With DFT-r2SCAN, we obtain for triclinic K2AgPbF8 in P-1 a saturation magnetisation μ_0M_s of 0.055 T.

Calculations on tetragonal K4TlPu3O12 in I4/m with r2SCAN+U yield a saturation magnetisation μ_0M_s of 0.18 T.

With DFT-r2SCAN, we obtain for monoclinic Mn5Pd6Ge in C2/m a saturation magnetisation μ_0M_s of 0.28 T and a spin polarization at the Fermi level of -6 %.

Calculations on trigonal AgFe2I6Cl2 in P-3 with r2SCAN+U+rVV10 yield a saturation magnetisation μ_0M_s of 0.25 T and a spin polarization at the Fermi level of 100 %.

Calculations on hexagonal ScNi3 in P6_3/mmc with DFT-r2SCAN yield a saturation magnetisation μ_0M_s of 0.13 T and a spin polarization at the Fermi level of -74 %.

Calculations on monoclinic Ag2CuNpO6 in C2/m with r2SCAN+U yield a saturation magnetisation μ_0M_s of 0.004 T and a spin polarization at the Fermi level of 61 %.

With DFT-r2SCAN, we obtain for cubic ZrRuRhSn in F-43m a saturation magnetisation μ_0M_s of 0.17 T and a spin polarization at the Fermi level of 96 %.

With r2SCAN+rVV10, we obtain for rhombohedral K4Sc3UTe8 in R-3m a saturation magnetisation μ_0M_s of 0.066 T.